Simulation summary

Crystal; System; Method; Remark; log10(k_max / s⁻¹) at 300 °C in 100 Pa N2, with k_max an upper bound on the rate constant
the gas-phase reaction AlH2(Me-amd) → AlH2(CH3NC(CH3)NCH2) + H; Me-amd: N,N'-dimethylacetamidinate; a collision-limit estimate on PBE0-D3(BJ) with Lindemann falloff; not checked against measurements; -15.4
gas-phase reaction cyclo[C(CH2CH3)(SiI3)CHCHCHCH] → EtCp + SiI3; -; a collision-limit estimate on ωB97M-V//PBE0-D3(BJ) with Lindemann falloff; not checked against measurements; -4.0
gas-phase reaction MoOBr → MoO + Br; -; a collision-limit estimate on PBE0-D3(BJ) with Lindemann falloff; not checked against measurements; -26.2
gas-phase reaction Rh(CH2CHCHCH2)Cp → Rh(CH2CHCHCH)Cp + H; -; a collision-limit estimate on CCSD(T)//PBE0-D3(BJ) with Lindemann falloff; not checked against measurements; -19.5
gas-phase reaction MoO3 → MoO2 + O; -; a collision-limit estimate on r²SCAN-D4//PBE0-D3(BJ) with Lindemann falloff; not checked against measurements; -40.1
the gas-phase reaction Al(C2H5)2(MeCp) → Al(C2H5)(MeCp)(CH2) + CH3; -; a collision-limit estimate on ωB97M(2)//PBE0-D3(BJ) with Lindemann falloff; not checked against measurements; -12.7
gas-phase reaction WO2I → WO2 + I; -; a collision-limit estimate on CCSD(T)//PBE0-D3(BJ) with Lindemann falloff; not checked against measurements; -16.0
gas-phase reaction Al(C2H5)2(EtCp) → Al(C2H5)2 + EtCp; -; a collision-limit estimate on PBE0-D3(BJ) with Lindemann falloff; not checked against measurements; -8.4